| Formula | Symmetry | Functional | Root-mean-square displacement of Zn along one axis at 298 K [angstrom] | Root-mean-square displacement of Mn along one axis at 298 K [angstrom] | Root-mean-square displacement of F along one axis at 298 K [angstrom] |
|---|---|---|---|---|---|
| F8 Mn1 Zn3 | Cm | r2SCAN+U | 0.109 | 0.111 | 0.147 |